Computed values

Within DFT-PBEsol, a neutral germanium antisite on the silicon site (Ge_Si) (site 3 of 3) in ordered Sn0.25Si0.25Ge0.5 (space group Cm, No. 8) (cell size N_atoms = 36) is found to have a mean outward shift of the defect site's first shell of neighbours of 0.043 Å and a largest shift of a host atom of 0.046 Å.

Within EAM (force field), Co4Pd (space group Immm, No. 71) is found to have a lowest optical phonon at the zone centre (negative if imaginary) of 92.67 cm⁻¹.

LuAlO3 (space group R-3c, No. 167) was studied in DFT-PBE, where its formation energy equals -3.32 eV per atom.

Within rVV10, a 2D slab of SnSiTe (space group P4/nmm, No. 129) (2L) is found to have a work function of 5.07 eV.